First-principles data

hafnon (hafnium orthosilicate), N on the O site neighboring Si on the Hf site, charge 0, spin 1/2, about Cs symmetry, nucleus: N with 2 Si at 1.78 to 1.93 Å and 1 Hf at 2.41 Å, part of the defect and with the most spin
functional: r2SCAN on HSE06 geometries
quadrupole coupling eQVzz/h of ¹⁴N: 4.75 MHz
net spin on the atom (in its Voronoi cell): 0.880 electrons

a shorted capacitor of wurtzite Ga0.67Sc0.33N (0001) between B-ended ZrB2(0001) electrodes, 8 cation planes thick, ordered alloy with zigzag chains of the rarer cation, AlB2-type ZrB2 strained to fit the film, abrupt single-domain model
functional: r2SCAN+rVV10
remark: the same calculation in HSE06 missed its lab check
electron barrier (interface that the polarization points away from): 1.27 eV
electron barrier (interface that the polarization points toward): 2.27 eV
hole barrier (interface that the polarization points away from): 2.22 eV
hole barrier (interface that the polarization points toward): 1.23 eV

amorphous In-Ga-Zn oxide (In:Ga:Zn = 4:1:1), O atom (bonded to 1 In, 1 Ga and 1 Zn; to 2 In, 1 Ga and 1 Zn without the defect; 1.93 Å from the defect) at an O vacancy with one H 3.2 Å away (charge -1; as H on metal; the missing O was bonded to 2 In, 1 Ga and 1 Zn; the metals nearest to the vacant site are Ga at 1.5 Å, In at 1.9 Å, In at 2.1 Å, Ga at 3.7 Å and In at 3.8 Å)
functional: r²SCAN
remark: such values missed their lab check; a learned potential made the glass; it may ionize in a larger cell; metals trap two of the electrons, and in HSE06 such forms are almost never as stable as charge +1; includes a lasting rearrangement of the glass
quadrupole coupling C_Q of ¹⁷O: 5.76 MHz
field-gradient asymmetry η: 0.55

InAl3P4 in P-43m, Pt on In's site, an ordered alloy
functional: DD-RSH-CAM
remark: spin-orbit coupling matters here, and is left out; less sure for a partly filled d or f shell; a charge may not be stable
transition level above valence band (+2/+1): 0.11 eV
transition level below conduction band (+2/+1): 2.44 eV

monoclinic ZrO2(-111) hydroxylated to 4.5 bridged OH groups/nm², C atom (bonded to 2 H and 2 C; one of 4 alike) of intact adsorbed HexSH, surface coverage 0.75 nm⁻²
functional: r2SCAN on r2SCAN+rVV10 geometries
remark: at best metastable, as a reacted form is lower
Bader charge of C (ground state): 0.07 e
Bader charge of C (with the core hole, counting its charge): -1.07 e
adsorbate's gain of Bader electrons with the core hole (which overstates the charge transfer): 0.08
range of the initial-state C 1s shifts over the like atoms (highest less lowest): 0.48 eV

ZrAl3 (zirconium trialuminide) in I4/mmm, tetragonal, DO₂₃, stretched along [110] with transverse and shear stresses relaxed
functional: RPBE
remark: not checked against measurements
engineering tensile strain at the peak stress: 17.5 %

(100) surface of β-ZrF4 with one ZrF4 unit added, reaction Zr(CF3COO)3* + F* → ZrF(CF3COO)3(g) at the added Zr atom (originally bonded to 6 F), 1.54 nm² slab cell
functional: rev-vdW-DF2//r2SCAN+rVV10
remark: not checked against measurements
desorption energy of the etch product: 2.74 eV

the aqueous cleavage of the Hf-O bond of HfF3-OSi(OH)3 (a cluster model of a silicate of Hf) by HF with H3O⁺, 3 further explicit waters, etchant at 1 mol/L, its parts already together, a second alternative to the lowest path found, a path on which the metal first binds the new group
functional: ωB97M-V/SMD//B3LYP-D4
remark: this method missed its lab check; the metal has fewer neighbors than in many solids, so may react far more easily than its film; the metal may hold too few waters; ωB97M-V's barriers on metals are below measured ones; forms with a further bridge, which can be much lower, were left out
Gibbs energy barrier at 25 °C (largest rise from the reactants or any minimum reached first): 33.9 kJ/mol